First-principles data

Compound  Symmetry  Theory  Result  observed
full-Heusler Co2MnAl  -  r2SCAN  density 7.31 g/cm³; energy above competing phases 8 meV/atom; cohesive energy 4.42 eV/atom; states at Fermi level 0.41 per eV per atom  -
LaPt2Si2  I4/mmm  r2SCAN  density 10.59 g/cm³; cohesive energy 6.01 eV/atom; states at Fermi level 0.547 per eV per atom  -
LuMoO4  C2/c  r2SCAN+U  density 7.90 g/cm³; energy above competing phases -13 meV/atom  -
CaNi3Zn2  P6/mmm  r2SCAN  density 6.60 g/cm³; energy above competing phases -12 meV/atom; cohesive energy 3.42 eV/atom; states at Fermi level 0.53 per eV per atom  -
Cd2Ge2As3P  C2  r2SCAN+rVV10  density 5.37 g/cm³; energy above competing phases 2 meV/atom; cohesive energy 3.08 eV/atom  -
LaAgZnAs2  P3m1  r2SCAN  density 6.73 g/cm³; energy above competing phases 21 meV/atom; cohesive energy 3.61 eV/atom  -
CsTe2S4  P1  r2SCAN  density 3.54 g/cm³; cohesive energy 2.79 eV/atom  -
β-HfMo2O8  C2/c  r2SCAN  density 5.83 g/cm³; energy above competing phases -6 meV/atom; cohesive energy 6.22 eV/atom  -
Bi8Se3  R-3m  r2SCAN+rVV10  density 8.91 g/cm³; energy above competing phases 7 meV/atom; cohesive energy 2.78 eV/atom; states at Fermi level 0.06 per eV per atom  -
Ag2SiO3  P212121  r2SCAN+rVV10  density 6.11 g/cm³; energy above competing phases 9 meV/atom; cohesive energy 4.88 eV/atom  density = 6070 kg/m³ (orthorhombic)
InGaSeS2  R3m  r2SCAN+rVV10  density 4.72 g/cm³; energy above competing phases 40 meV/atom; cohesive energy 3.64 eV/atom  -
Ba3Sr4O7  R-3m  r2SCAN  density 5.50 g/cm³; energy above competing phases 22 meV/atom; cohesive energy 5.23 eV/atom  -
Sr4Zn  Cmcm  r2SCAN  density 2.93 g/cm³; cohesive energy 1.81 eV/atom; states at Fermi level 0.63 per eV per atom  -
Ba3Bi2O6  I4/mmm  r2SCAN+rVV10  density 7.34 g/cm³; energy above competing phases 33 meV/atom; cohesive energy 4.87 eV/atom  -
MgInF5  C2/c  r2SCAN+rVV10  density 4.04 g/cm³; energy above competing phases 146 meV/atom; cohesive energy 4.41 eV/atom  -
YNb2Fe9  R-3m  r2SCAN  density 7.68 g/cm³; energy above competing phases 7 meV/atom; cohesive energy 4.93 eV/atom; states at Fermi level 0.59 per eV per atom  -